Relaxed structures from a DFT study of Cd on Ga's site at the Ga core of the 90° Shockley partial in GaSb (F-43m)

They can include metastable forms and reference structures, such as a clean host or a free molecule. Learned potentials proposed many of the starting structures, and made any amorphous part.

The defect in the dipole's cell (CdGa287Sb288, net moment 1 μB), relaxed in r2SCAN:
576
Lattice="21.2393 -21.3152 0.0118 23.7565 21.3152 -0.032 0 0 17.3492" pbc="T T T"
Sb 22.13 -18.212 0.033
Ga 24.601 -17.308 0.034
Sb 16.973 -14.653 0.024
Sb 24.487 -14.654 0.019
Ga 19.48 -13.762 0.025
Ga 26.948 -13.716 0.011
Sb 11.883 -11.115 0.03
Sb 19.444 -11.099 0.014
Sb 26.913 -11.078 0
Ga 14.406 -10.21 0.004
Ga 21.951 -10.211 0.009
Sb 21.982 -7.551 0.002
Ga 16.984 -6.655 0.001
Ga 24.487 -6.655 -0.004
Ga 31.898 -6.719 0.005
Ga 9.342 -6.609 0.027
Sb 31.928 -4.084 -0.006
Sb 39.195 -4.069 -0.002
Sb 9.289 -3.927 0.034
Ga 4.169 -3.108 0.035
Sb 19.961 -0.464 -0.01
Sb 41.353 -0.469 -0.003
Ga 38.837 0.391 -0.002
Sb 38.346 3.041 0.018
Sb 8.268 3.153 0.007
Ga 25.364 4.009 -0.013
Ga 40.838 4.001 0.01
Sb 33.095 6.591 0.02
Sb 18.031 6.656 -0.014
Sb 25.494 6.667 -0.009
Ga 28.021 7.548 -0.002
Ga 35.63 7.502 0.006
Ga 20.52 7.55 -0.015
Sb 20.564 10.203 -0.006
Sb 28.071 10.215 -0.001
Ga 15.615 11.065 0.013
Ga 23.054 11.102 -0.01
Ga 30.593 11.102 0.016
Sb 23.027 13.759 -0.008
Sb 30.585 13.78 0.005
Ga 18.049 14.606 -0.01
Ga 25.522 14.652 -0.006
Sb 25.427 17.31 -0.007
Ga 20.4 18.188 -0.004
Ga 34.411 -3.271 0.138
Sb 3.818 -0.45 0.133
Ga 1.263 0.449 0.058
Ga 8.777 0.522 0.136
Ga 33.074 3.896 0.057
Sb 15.583 13.697 0.053
Sb 34.88 -0.71 0.546
Ga 12.033 0.741 1.913
Sb 30.626 -11.074 2.143
Ga 13.174 -6.601 2.119
Sb 13.246 -3.917 2.056
Sb 37.514 -0.568 2.069
Sb 31.076 -0.497 2.109
Sb 23.704 -0.447 2.137
Ga 18.699 0.432 2.126
Ga 26.26 0.458 2.085
Sb 19.086 3.081 2.137
Sb 26.623 3.103 2.141
Sb 11.802 3.333 2.106
Ga 21.598 3.988 2.145
Ga 14.31 4.148 2.13
Ga 9.411 7.619 2.106
Sb 18.391 -18.205 2.197
Ga 20.877 -17.303 2.2
Sb 20.755 -14.65 2.188
Sb 28.19 -14.602 2.166
Ga 15.656 -13.812 2.194
Ga 23.243 -13.759 2.185
Sb 15.653 -11.123 2.181
Sb 23.2 -11.104 2.174
Ga 33.129 -10.265 2.153
Ga 10.621 -10.189 2.202
Ga 18.176 -10.222 2.185
Ga 25.686 -10.201 2.173
Sb 25.711 -7.551 2.164
Sb 33.117 -7.645 2.154
Sb 10.635 -7.491 2.196
Sb 18.213 -7.55 2.184
Ga 20.738 -6.664 2.173
Ga 28.203 -6.667 2.154
Sb 5.486 -3.964 2.208
Sb 20.857 -4.001 2.17
Sb 28.296 -4.015 2.152
Ga 30.791 -3.154 2.168
Ga 38.002 -3.163 2.173
Ga 15.85 -3.081 2.16
Ga 23.383 -3.097 2.156
Ga 8 -3.022 2.235
Sb 16.15 -0.447 2.151
Ga 42.537 0.458 2.164
Sb 4.607 3.101 2.19
Ga 36.95 3.832 2.186
Ga 29.2 3.959 2.15
Ga 7.029 4.08 2.162
Sb 36.887 6.546 2.169
Sb 21.741 6.648 2.152
Sb 29.29 6.635 2.157
Sb 14.331 6.764 2.169
Ga 31.838 7.489 2.202
Ga 16.836 7.559 2.159
Ga 24.246 7.556 2.156
Sb 16.85 10.194 2.176
Sb 24.301 10.217 2.161
Sb 31.866 10.185 2.182
Ga 19.327 11.093 2.162
Ga 26.81 11.113 2.164
Sb 19.291 13.74 2.164
Sb 26.799 13.779 2.165
Ga 21.768 14.636 2.161
Ga 29.311 14.682 2.174
Sb 21.663 17.286 2.156
Ga 24.133 18.189 2.157
Sb 23.805 20.848 2.173
Ga 35.59 -6.78 2.256
Sb 35.573 -4.155 2.321
Ga 5.149 0.467 2.264
Sb 34.296 2.985 2.268
Sb 7.78 -0.345 2.44
Ga 33.546 0.412 2.517
Sb 12.654 -0.471 4.156
Ga 29.865 0.439 4.239
Ga 38.795 0.439 4.209
Sb 19.452 -11.11 4.345
Sb 26.907 -11.112 4.338
Ga 14.395 -10.188 4.343
Ga 21.956 -10.219 4.342
Ga 29.385 -10.235 4.319
Sb 21.989 -7.561 4.333
Sb 29.382 -7.606 4.322
Sb 14.417 -7.496 4.323
Ga 31.883 -6.832 4.32
Ga 24.489 -6.656 4.33
Sb 31.89 -4.219 4.312
Sb 24.603 -4.002 4.319
Sb 39.223 -4.048 4.343
Ga 12.034 -3.087 4.266
Ga 19.609 -3.092 4.333
Ga 27.107 -3.105 4.315
Sb 27.373 -0.453 4.292
Sb 41.343 -0.466 4.321
Sb 19.881 -0.437 4.342
Ga 1.283 0.453 4.342
Ga 22.456 0.451 4.311
Sb 15.418 3.111 4.289
Sb 22.833 3.098 4.308
Sb 30.43 3.055 4.344
Sb 38.341 3.076 4.345
Ga 17.915 3.987 4.316
Ga 25.369 3.999 4.305
Ga 40.848 3.997 4.328
Ga 10.612 4.199 4.334
Sb 18.026 6.641 4.328
Sb 25.5 6.664 4.317
Sb 10.637 6.807 4.284
Ga 20.517 7.536 4.322
Ga 35.63 7.488 4.342
Ga 13.125 7.629 4.338
Ga 28.028 7.551 4.319
Sb 13.121 10.247 4.334
Sb 20.558 10.189 4.325
Sb 28.081 10.224 4.327
Ga 23.047 11.094 4.33
Ga 30.606 11.124 4.34
Sb 23.018 13.749 4.33
Sb 30.615 13.813 4.339
Ga 18.06 14.622 4.338
Ga 25.51 14.64 4.331
Sb 25.403 17.297 4.328
Ga 20.431 18.196 4.328
Sb 22.135 -18.212 4.366
Ga 24.605 -17.307 4.371
Sb 16.98 -14.659 4.356
Sb 24.484 -14.658 4.354
Ga 19.486 -13.769 4.354
Ga 26.955 -13.755 4.351
Sb 11.881 -11.126 4.364
Ga 16.962 -6.638 4.355
Ga 9.381 -6.54 4.374
Sb 17.05 -3.969 4.361
Sb 9.385 -3.83 4.387
Ga 4.134 -3.118 4.363
Sb 3.805 -0.455 4.363
Ga 15.17 0.446 4.395
Sb 8.184 3.24 4.369
Ga 33.063 3.873 4.443
Sb 33.091 6.573 4.399
Ga 15.624 11.054 4.352
Sb 15.608 13.679 4.384
Ga 34.31 -3.285 4.492
Ga 8.8 0.684 4.757
Sb 33.848 -0.69 4.985
Ga 11.031 0.682 5.852
Sb 31.189 -0.652 6.242
Sb 37.733 -0.486 6.429
Sb 11.815 3.173 6.414
Sb 18.375 -18.213 6.535
Ga 20.867 -17.316 6.536
Sb 20.748 -14.661 6.526
Sb 28.181 -14.6 6.539
Ga 15.708 -13.761 6.523
Ga 23.238 -13.769 6.525
Sb 15.679 -11.091 6.507
Sb 23.194 -11.113 6.513
Sb 30.626 -11.067 6.494
Ga 10.621 -10.192 6.532
Ga 18.2 -10.217 6.513
Ga 25.679 -10.212 6.504
Ga 33.119 -10.228 6.515
Sb 18.236 -7.557 6.502
Sb 25.701 -7.563 6.499
Sb 33.115 -7.605 6.517
Sb 10.633 -7.496 6.538
Ga 20.754 -6.662 6.497
Ga 28.192 -6.693 6.491
Ga 13.17 -6.591 6.513
Sb 28.263 -4.052 6.488
Sb 5.428 -4.015 6.528
Sb 20.874 -4.003 6.483
Sb 13.219 -3.899 6.514
Ga 30.754 -3.245 6.456
Ga 37.984 -3.15 6.501
Ga 7.917 -3.062 6.54
Ga 23.396 -3.099 6.486
Ga 15.812 -3.028 6.543
Sb 23.702 -0.448 6.467
Ga 26.218 0.477 6.463
Ga 42.58 0.456 6.473
Sb 4.584 3.112 6.539
Sb 19.111 3.088 6.49
Sb 26.599 3.118 6.484
Ga 14.3 4.037 6.474
Ga 21.623 3.988 6.481
Ga 29.159 3.998 6.48
Ga 37.051 3.979 6.53
Sb 21.748 6.649 6.49
Sb 36.952 6.646 6.513
Sb 14.327 6.679 6.48
Sb 29.272 6.661 6.497
Ga 16.819 7.539 6.499
Ga 24.253 7.544 6.488
Ga 31.815 7.527 6.532
Ga 9.408 7.62 6.473
Sb 16.845 10.179 6.518
Sb 24.297 10.204 6.496
Sb 31.856 10.209 6.517
Ga 19.329 11.072 6.494
Ga 26.804 11.088 6.498
Sb 19.303 13.717 6.492
Sb 26.776 13.751 6.499
Ga 21.774 14.642 6.502
Ga 29.281 14.64 6.503
Sb 21.676 17.296 6.5
Ga 24.148 18.2 6.504
Sb 23.876 20.866 6.508
Ga 35.606 -6.783 6.561
Sb 35.583 -4.155 6.613
Sb 7.334 -0.443 6.648
Ga 18.664 0.446 6.555
Ga 4.858 0.451 6.593
Sb 34.528 3.048 6.615
Ga 7.018 4.08 6.56
Sb 16.063 -0.362 6.728
Ga 35.285 0.477 6.878
Sb 11.04 -0.428 8.295
Ga 30.111 0.446 8.506
Ga 27.118 -3.09 8.649
Ga 11.713 -3.028 8.578
Sb 20.013 -0.467 8.639
Sb 27.52 -0.449 8.566
Ga 38.924 0.423 8.581
Ga 22.521 0.457 8.634
Sb 30.463 3.087 8.621
Ga 10.674 4.113 8.594
Sb 10.642 6.737 8.62
Ga 13.129 7.576 8.646
Sb 13.126 10.2 8.649
Sb 22.122 -18.213 8.714
Ga 24.588 -17.306 8.713
Sb 16.979 -14.653 8.699
Sb 24.486 -14.65 8.697
Ga 19.489 -13.769 8.697
Ga 26.946 -13.708 8.692
Sb 11.881 -11.112 8.705
Sb 19.453 -11.11 8.684
Sb 26.918 -11.066 8.678
Ga 14.407 -10.216 8.68
Ga 21.956 -10.213 8.681
Ga 29.403 -10.178 8.658
Sb 21.988 -7.553 8.671
Sb 14.45 -7.538 8.655
Sb 29.426 -7.539 8.664
Ga 16.987 -6.667 8.669
Ga 24.492 -6.653 8.667
Ga 31.921 -6.68 8.675
Ga 9.303 -6.639 8.705
Sb 39.219 -4.09 8.652
Sb 9.215 -3.973 8.714
Sb 17.108 -4.006 8.653
Sb 24.61 -3.993 8.656
Sb 31.971 -4.033 8.669
Ga 4.155 -3.114 8.716
Ga 19.656 -3.116 8.658
Sb 41.423 -0.464 8.658
Sb 8.266 3.112 8.683
Sb 22.844 3.105 8.655
Sb 38.357 3.051 8.691
Sb 15.515 3.243 8.669
Ga 33.074 3.897 8.722
Ga 25.371 4.009 8.657
Ga 40.854 4.004 8.683
Ga 17.995 4.062 8.66
Sb 33.094 6.592 8.69
Sb 18.064 6.694 8.667
Sb 25.493 6.666 8.664
Ga 28.018 7.54 8.672
Ga 35.626 7.508 8.675
Ga 20.549 7.572 8.662
Sb 20.573 10.218 8.669
Sb 28.06 10.204 8.674
Ga 15.614 11.06 8.687
Ga 23.063 11.107 8.667
Ga 30.579 11.084 8.688
Sb 15.591 13.693 8.723
Sb 23.029 13.761 8.671
Sb 30.556 13.755 8.68
Ga 18.064 14.587 8.656
Ga 25.521 14.649 8.673
Sb 25.418 17.305 8.675
Ga 20.42 18.185 8.668
Ga 34.479 -3.254 8.828
Sb 3.801 -0.457 8.82
Ga 1.27 0.449 8.757
Ga 8.575 0.432 8.8
Ga 14.93 0.684 8.975
Sb 35.006 -0.675 9.314
Ga 12.664 0.68 10.03
Sb 37.621 -0.651 10.615
Sb 13.239 -3.872 10.692
Sb 11.882 3.171 10.716
Sb 28.186 -14.616 10.839
Sb 23.201 -11.102 10.85
Sb 30.622 -11.075 10.816
Ga 33.121 -10.259 10.818
Ga 25.686 -10.194 10.848
Sb 18.225 -7.57 10.842
Sb 33.113 -7.64 10.823
Sb 25.713 -7.543 10.838
Ga 20.745 -6.671 10.841
Ga 28.204 -6.655 10.829
Ga 13.179 -6.565 10.781
Sb 20.874 -4.008 10.834
Sb 28.298 -4.002 10.822
Ga 38.012 -3.264 10.841
Ga 15.87 -3.06 10.797
Ga 23.396 -3.096 10.823
Ga 30.796 -3.143 10.84
Sb 31.08 -0.486 10.763
Sb 16.429 -0.442 10.819
Sb 23.731 -0.446 10.798
Ga 18.914 0.448 10.836
Ga 26.277 0.461 10.751
Sb 19.146 3.104 10.829
Sb 26.626 3.107 10.815
Ga 36.934 3.843 10.847
Ga 21.641 4.005 10.83
Ga 29.202 3.96 10.825
Ga 7.022 4.06 10.811
Ga 14.294 4.162 10.806
Sb 29.291 6.636 10.832
Sb 36.883 6.554 10.838
Sb 21.759 6.661 10.832
Sb 14.354 6.771 10.833
Ga 9.404 7.618 10.773
Ga 16.85 7.573 10.837
Ga 24.259 7.561 10.835
Sb 24.304 10.22 10.839
Ga 19.335 11.099 10.84
Ga 26.81 11.11 10.842
Sb 19.296 13.744 10.844
Sb 26.792 13.772 10.845
Ga 21.772 14.64 10.841
Sb 21.664 17.291 10.84
Ga 24.135 18.193 10.844
Sb 18.393 -18.203 10.878
Ga 20.881 -17.303 10.882
Sb 20.755 -14.651 10.868
Ga 15.657 -13.815 10.866
Ga 23.243 -13.757 10.862
Sb 15.654 -11.127 10.855
Ga 10.624 -10.178 10.876
Ga 18.181 -10.238 10.851
Sb 10.641 -7.479 10.864
Ga 35.594 -6.808 10.931
Sb 5.464 -3.98 10.89
Ga 7.969 -3.038 10.927
Ga 42.538 0.462 10.858
Sb 34.281 3.002 10.946
Sb 4.595 3.098 10.866
Ga 31.838 7.496 10.873
Sb 16.858 10.203 10.85
Sb 31.868 10.191 10.854
Ga 29.3 14.67 10.854
Sb 23.813 20.853 10.88
Sb 35.568 -4.183 11.018
Ga 5.093 0.458 10.97
Sb 7.674 -0.374 11.132
Ga 33.544 0.43 11.211
Sb 12.716 -0.386 12.538
Ga 12.09 -2.979 12.914
Ga 29.875 0.434 12.916
Ga 38.653 0.437 12.925
Sb 15.437 3.099 12.94
Ga 10.659 4.148 12.891
Sb 10.65 6.77 12.92
Ga 24.607 -17.307 13.047
Sb 16.97 -14.664 13.032
Sb 24.483 -14.658 13.033
Ga 19.48 -13.772 13.031
Ga 26.954 -13.758 13.019
Sb 11.883 -11.122 13.036
Sb 19.447 -11.112 13.022
Sb 26.905 -11.113 13.011
Ga 14.395 -10.18 13.011
Ga 21.952 -10.22 13.017
Ga 29.383 -10.235 12.991
Sb 21.987 -7.561 13.009
Sb 29.377 -7.606 12.995
Sb 14.42 -7.488 12.98
Ga 31.879 -6.837 12.995
Ga 16.973 -6.656 13.001
Ga 24.486 -6.654 13.004
Ga 9.398 -6.517 13.042
Sb 31.878 -4.223 12.985
Sb 39.213 -4.06 13.046
Sb 17.08 -3.996 12.985
Sb 24.601 -3.998 12.994
Sb 9.432 -3.804 13.043
Ga 19.637 -3.103 12.998
Ga 27.104 -3.099 12.988
Sb 20.012 -0.456 13.043
Sb 41.237 -0.467 12.955
Sb 27.374 -0.447 12.968
Ga 15.217 0.415 12.964
Ga 22.547 0.453 13.001
Sb 22.854 3.105 12.998
Sb 30.428 3.056 13.022
Sb 38.317 3.085 13.006
Sb 8.209 3.231 13.013
Ga 17.92 3.989 12.99
Ga 25.384 4.005 12.99
Ga 40.841 3.991 13.002
Sb 18.036 6.644 13.002
Sb 25.51 6.669 12.997
Ga 20.524 7.541 13
Ga 35.628 7.492 13.017
Ga 13.12 7.643 12.98
Ga 28.036 7.555 12.997
Sb 20.561 10.194 13.005
Sb 28.089 10.229 13.004
Sb 13.115 10.256 12.996
Ga 15.624 11.045 13.026
Ga 23.05 11.097 13.008
Ga 30.614 11.133 13.015
Sb 23.019 13.754 13.012
Sb 30.63 13.823 13.012
Ga 18.056 14.61 13.021
Ga 25.512 14.643 13.012
Sb 25.406 17.3 13.014
Ga 20.412 18.198 13.004
Sb 22.137 -18.212 13.051
Ga 4.138 -3.118 13.051
Sb 3.818 -0.454 13.1
Ga 1.285 0.453 13.063
Ga 33.052 3.893 13.123
Sb 33.087 6.588 13.072
Sb 15.606 13.668 13.066
Ga 34.295 -3.288 13.177
Ga 8.795 0.666 13.381
Sb 33.795 -0.694 13.645
Ga 11.123 0.77 14.28
Sb 31.167 -0.671 14.935
Sb 11.833 3.225 15.043
Ga 30.735 -3.268 15.135
Ga 42.481 0.446 15.147
Ga 14.315 4.09 15.1
Sb 14.326 6.719 15.124
Ga 9.424 7.602 15.112
Sb 18.363 -18.212 15.211
Ga 20.86 -17.317 15.213
Sb 20.74 -14.661 15.205
Sb 28.192 -14.597 15.204
Ga 15.703 -13.757 15.199
Ga 23.232 -13.77 15.2
Sb 15.675 -11.086 15.179
Sb 23.188 -11.114 15.19
Sb 30.629 -11.083 15.156
Ga 10.627 -10.185 15.207
Ga 18.195 -10.209 15.188
Ga 25.674 -10.216 15.177
Ga 33.118 -10.237 15.185
Sb 25.693 -7.567 15.174
Sb 33.106 -7.616 15.192
Sb 10.648 -7.485 15.204
Sb 18.229 -7.547 15.175
Ga 35.596 -6.793 15.237
Ga 20.75 -6.663 15.176
Ga 28.184 -6.7 15.166
Ga 13.182 -6.574 15.17
Sb 28.244 -4.059 15.162
Sb 5.464 -3.999 15.205
Sb 20.872 -4.005 15.168
Sb 13.254 -3.883 15.153
Ga 37.95 -3.15 15.194
Ga 7.973 -3.072 15.205
Ga 15.861 -3.075 15.16
Ga 23.397 -3.099 15.167
Sb 37.645 -0.491 15.16
Sb 16.165 -0.445 15.221
Sb 23.724 -0.45 15.18
Ga 18.718 0.434 15.192
Ga 26.238 0.475 15.16
Sb 4.609 3.114 15.211
Sb 19.097 3.084 15.169
Sb 26.605 3.118 15.169
Ga 21.611 3.988 15.164
Ga 29.162 3.999 15.163
Ga 37.038 3.974 15.214
Ga 7.04 4.087 15.196
Sb 21.747 6.648 15.168
Sb 36.95 6.643 15.185
Sb 29.277 6.663 15.176
Ga 16.823 7.548 15.167
Ga 24.254 7.547 15.166
Ga 31.817 7.534 15.214
Sb 16.848 10.185 15.194
Sb 24.303 10.207 15.172
Sb 31.862 10.217 15.193
Ga 19.329 11.079 15.173
Ga 26.811 11.096 15.174
Sb 19.298 13.724 15.18
Sb 26.791 13.76 15.175
Ga 21.767 14.649 15.177
Ga 29.301 14.653 15.177
Sb 21.663 17.305 15.178
Ga 24.137 18.204 15.18
Sb 23.806 20.864 15.179
Sb 35.557 -4.171 15.295
Ga 4.956 0.465 15.304
Sb 34.509 3.064 15.284
Sb 7.48 -0.437 15.377
Ga 35.173 0.48 15.55
Sb 11.535 -0.347 16.908
Ga 30.118 0.444 17.203
Ga 10.666 4.149 17.221
Ga 29.4 -10.206 17.325
Sb 29.409 -7.569 17.335
Sb 14.447 -7.531 17.324
Sb 17.092 -3.995 17.338
Sb 24.604 -3.995 17.34
Ga 19.641 -3.114 17.339
Ga 27.114 -3.095 17.333
Ga 11.827 -3.018 17.276
Sb 27.529 -0.455 17.261
Cd 14.592 0.502 17.332
Ga 22.485 0.454 17.329
Sb 22.833 3.1 17.333
Sb 30.466 3.086 17.302
Sb 15.39 3.197 17.305
Ga 17.892 4.01 17.325
Sb 10.652 6.765 17.286
Ga 13.143 7.583 17.312
Sb 13.128 10.205 17.325
